crystal; space group; method; result
orthorhombic Cs₂GeTe₄; Pnma; r2SCAN+rVV10; "modulus of the germanium nuclear quadrupole coupling e²Qq/h 33.2 MHz; highest NQR transition frequency for Ge 5.40 MHz"
Zr6VSb2; P-62m; DFT-r2SCAN; "n(Sb 5p) per atom summed over filled states 3.7; E_F-referenced center of mass of the occupied Sb 5p partial DOS -3.62 eV"